Simulation summary

| formula | case | method | remark | log10 K_assoc at T = 25 °C |
|---|---|---|---|---|
| aqueous equilibrium [Ag(C3H2O4)(H2O)]⁻ + C3H2O4²⁻ ⇌ [Ag(C3H2O4)2]³⁻ + H2O | ligand, in any protonation state: malonate | r2SCAN-D4/SMD//B3LYP-D4 with 12 explicit outer waters | the same calculation in ωB97M-V/SMD missed its lab check; the method's mean absolute error on like measurements is 2.9 log units | -6.3 |
| complex formation step C₆H₅N₃ + [In(C₆H₅N₃)(H₂O)₅]³⁺ ⇌ [In(C₆H₅N₃)₂(H₂O)₄]³⁺ + H₂O in aqueous medium | ligand, in any protonation state: benzotriazole | LC-ωPBE-D3(BJ)/SMD//B3LYP-D4 with no outer waters | the same calculation in ωB97M-V/SMD missed its lab check; the method's mean absolute error on like measurements is 10.4 log units | 2.5 |